formula	symmetry	system	theory	remark	electron band mass [m_0]	lab value
O3-NaCrO2	R-3m	-	DFT (PBEsol)	not the ground state	1.42	-
In3AlGa2N6	P31m	+3% uniaxial strain along [0001], other dimensions held	DFT (PBEsol)	-	0.06	-
ZnBi2GeO6	R3	-	DFT (PBEsol)	-	0.71	-
SrAl2TiO6	P4/mmm	-	rSCAN	-	0.98	-
cubic BaTiO3	Pm-3m	+1.8% shear strain between [001] and [110]	WC	doubtful: the result may have an error that comes from the set-up or the analysis	0.57	unstrained BaTiO3 (P4mm): electron mass 6.5 m_e
Li16TaNbP8O	R3	-	DFT (PBEsol)	-	0.62	-
hexagonal BN	-	+3% biaxial strain in the (0001) plane, other dimensions held	r2SCAN meta-GGA	-	0.53	-
Ga5Al3N8	Cm	+1.5% uniaxial strain along [001], other dimensions held	DFT (PBEsol)	-	0.22	-
Na2Sn2O3	R-3m	-	DFT (PBEsol)	-	0.30	-
Ca2Mg4SbBi3	Cm	-	GLLB-SC	doubtful	0.09	-
ordered MoS0.25Se1.75	Pm	-	PBE+D3(BJ)	doubtful	0.53	-
RbNaO8I2	R-3m	-	DFT (PBEsol)	-	0.59	-
BaSnTi2O6	Pmm2	-	r2SCAN meta-GGA	doubtful	1.32	-
AgGaSeS	I2_12_12_1	-3% biaxial strain in the (001) plane	DFT (PBEsol)	-	0.08	-
SnSi5	Imm2	-	DFT (PBE)	doubtful	0.27	-
WMoSe3Te	-	two-dimensional crystal	DFT (PBE)	-	0.49	-
Sr3SnSe	P3m1	-	DFT (PBE)	-	0.17	-
MgGeZnO3	P3m1	-	DFT (PBEsol)	-	0.76	-
CsGeIBr2	P4/mmm	-	DFT (PBE)	-	0.10	-
Ba3Ti2SnO9	P4/mmm	at 4 GPa	r2SCAN meta-GGA	-	0.70	-
AsI3	R-3	-	PBEsol+D3	-	0.68	-
ordered Al0.75In0.25N	Pm-3m	-3% uniaxial strain along [110]	DFT-LDA	-	0.36	-
KSr2AsBr2	P-6m2	-	DFT (PBEsol)	-	0.21	-
BeSO4	F-43m	-	revPBE	-	0.45	-
ordered Sn0.125Si0.875C	P3m1	-	GFN1-xTB (tight binding)	-	0.73	-
zinc-blende AlP	F-43m	+1.6% biaxial strain in the (110) plane	DFT (PBEsol)	doubtful	0.32	-
MgZn7Te8	Pm	+2.4% uniaxial strain along [100], other dimensions held	DFT (PBEsol)	-	0.09	-
Sr2HfPbO6	Pmm2	-	DFT (PBEsol)	-	0.27	-
Pb2ZrSiO6	Amm2	-	DFT (PBEsol)	-	0.28	-
Bi3InS3Se3	R3m	-1% biaxial strain in the (001) plane	DFT-LDA	-	0.17	-
Nb2O5	Cm	-	r2SCAN meta-GGA	doubtful	2.61	Nb2O5 (α): electron mass 4 m_e (oxygen-deficient, n-type, Seebeck effect)
KLiNb2O6	R32	-	DFT (PBEsol)	-	0.49	-